[r²SCAN+rVV10] tetragonal CuSn2Sb3 (I-4m2, tetragonal) (remark: with most of the surface rearranged): mean surface energy of the equilibrium shape = 0.52 J/m², flatness of the equilibrium shape = 1.035, elongation of the equilibrium shape = 1, sphericity of the equilibrium shape = 0.95, formation energy of a 5 nm particle = 0.217 eV per atom
[r²SCAN] tetragonal La2Pt2In (P4/mbm, tetragonal): mean surface energy of the equilibrium shape = 0.956 J/m², share of the equilibrium shape on its main form of face = 40 %, flatness of the equilibrium shape = 1.05, elongation of the equilibrium shape = 1, sphericity of the equilibrium shape = 0.95, formation energy of a 5 nm particle = -0.974 eV per atom
[r²SCAN+rVV10] Ti5Rh6In (P-3m1): mean surface energy of the equilibrium shape = 1.95 J/m², share of the equilibrium shape on its main form of face = 33.8 %, flatness of the equilibrium shape = 1.14, elongation of the equilibrium shape = 1, sphericity of the equilibrium shape = 0.94, formation energy of a 5 nm particle = -0.541 eV per atom
[r²SCAN+rVV10] monoclinic Rb2Zr3Te6 (C2/m, monoclinic): mean surface energy of the equilibrium shape = 0.41 J/m², share of the equilibrium shape on its main form of face = 25 %, flatness of the equilibrium shape = 1.01, elongation of the equilibrium shape = 1.03, sphericity of the equilibrium shape = 0.92, formation energy of a 5 nm particle = -1.059 eV per atom
[r²SCAN] tetragonal Sc4CoAs (P4/mcc, tetragonal): mean surface energy of the equilibrium shape = 1.16 J/m², flatness of the equilibrium shape = 1, elongation of the equilibrium shape = 1.18, sphericity of the equilibrium shape = 0.96, formation energy of a 5 nm particle = -0.366 eV per atom
[PBEsol] Sc5Mo2 (I4/mmm): mean surface energy of the equilibrium shape = 1.441 J/m², share of the equilibrium shape on its main form of face = 31 %, flatness of the equilibrium shape = 1.39, elongation of the equilibrium shape = 1, sphericity of the equilibrium shape = 0.92, formation energy of a 5 nm particle = 0.274 eV per atom
[r²SCAN] trigonal BiTi2O6 (P-31m, trigonal): mean surface energy of the equilibrium shape = 0.733 J/m², flatness of the equilibrium shape = 1.7, elongation of the equilibrium shape = 1, sphericity of the equilibrium shape = 0.89, formation energy of a 5 nm particle = -2.496 eV per atom
[PBEsol] InSn2Bi (I-42d) (remark: with most of the surface rearranged): mean surface energy of the equilibrium shape = 0.308 J/m², share of the equilibrium shape on its main form of face = 93 %, flatness of the equilibrium shape = 1.03, elongation of the equilibrium shape = 1, sphericity of the equilibrium shape = 0.87, formation energy of a 5 nm particle = 0.218 eV per atom